bare Co(0001), reaction Hf(NMe2)4 → C8H23HfN4* + H* (by C-H scission; Hf(NMe2)4 = tetrakis(dimethylamido)hafnium) at a full inhibitor layer of (dimethylamino)trimethylsilane (bound by SiMe3(NMe2) → SiC5H14N* + ½ H2; 2.0 per nm²), 1.47 nm² cell
functional: rev-vdW-DF2//r2SCAN+rVV10
remark: not checked against measurements; the inhibitors move aside, over an unknown barrier
reaction energy before product desorption, relative to the separated reactants: -0.10 eV

Mo(NH3)Br4* → Mo(HBr)(NH2)Br3* on the Mo/N-terminated β-Mo2N(001) surface
functional: harmonic transition-state theory on rev-vdW-DF2
remark: this method missed its lab check on barriers
log10 k_fwd (s⁻¹) at 200 °C: -1.3
log10 k_fwd (s⁻¹) at 300 °C: 1.0
log10 k_fwd (s⁻¹) at 400 °C: 2.7
log10 of the reverse rate coefficient in s⁻¹ at 300 °C: 10.5

bare tungsten(110), reaction PhCOOH → C7H5O2* + H* (by C-H scission; PhCOOH = benzoic acid), slab cell with a surface area of 1.13 nm²
functional: rev-vdW-DF2//r2SCAN+rVV10
remark: not checked against measurements
reaction energy before product desorption, relative to the separated reactants: -3.82 eV

gaseous GaMe(OSiMe3), name: methyl(trimethylsiloxo)gallium
functional: ωB97M-V//ωB97X-D3(BJ)
Ga 4s weight in the excess-electron MO of the relaxed anion: 32 %
Ga 4p weight in the excess-electron MO of the relaxed anion: 27 %
C 2p weight in the excess-electron MO of the relaxed anion: 19 %
O 2p weight in the excess-electron MO of the relaxed anion: 7 %
C 2s weight in the excess-electron MO of the relaxed anion: 4 %
fraction of the relaxed anion's excess-electron orbital outside the occupied free-atom shells: 7 %